Task: estimate the hybrid DFT (HSE06) result for a Nb-on-Mg substitution (Nb_Mg) in periclase (magnesium monoxide) (charge +2, spin 1/2, about D4h symmetry, nucleus: Mg with 6 O at 2.05 to 2.15 Å, 3.04 Å from the atom with the most spin, mean of 4 alike).
Answer: ²⁵Mg quadrupolar coupling constant CQ -1.66 MHz, asymmetry parameter η 0.72 and atomic spin population (Voronoi partitioning) 0.003 electrons

Task: estimate the DD-PBE0 on HSE06 geometries result for a Mg–Mg defect pair (Mg_Hf–Mg_Hf) in polar orthorhombic hafnium(IV) oxide (space group Pca21) (charge -1, spin 1/2, about C1 symmetry, nucleus: Mg with 7 O at 1.95 to 2.35 Å, part of the defect, 2.06 Å from the atom with the most spin) (remark: this charge is never the stable one; the electron may be partly the host's own; the sign means little, as η is near 1).
Answer: ²⁵Mg quadrupolar coupling constant CQ 5.84 MHz